Calculated properties

Q: What does transition-state theory on rev-vdW-DF2//r2SCAN+rVV10 (no better than guessing on published processes) give for the initial uptake of HfCl4 after the inhibitor acetylacetone (enol) (100 Pa; a layer with a one-molecule gap in each cell wherever it stays) on bare Co(0001) versus amorphous SiO2 with 4.1 OH per nm² (precursor at 10 Pa) (remark: this method missed its lab check on sticking probabilities; first steps on ideal surfaces, not a film's selectivity; one patch of a glass that a learned potential made; the slab has a lower form; this approach missed its lab check on selectivity; uptake on Co(0001) may be too high)?
A: The log10 of the uptake rate ratio of Co(0001) to SiO2 at 150 °C is 0.1 and the log10 of the uptake rate ratio of Co(0001) to SiO2 at 250 °C is 0.4.